When hexagonal ZrNbN₂ (P-6m2) ((0001) plane strained biaxially by +1%, remaining dimensions unchanged) is calculated with WC+SOC, the near-Fermi-level density of states (DOS, window half-width ≈ 0.2 eV) is 0.408 states/eV per atom and the average electron speed at the Fermi level is 4.146 10⁵ m/s. We ran RPBE on InGa2P3 (P3m1) and found that its calculated minimum vertical band gap is 0.901 eV.